Computed values

crystal	space group	theory	total (electronic + ionic) dielectric constant
CuNbF6	R-3	r²SCAN	10.9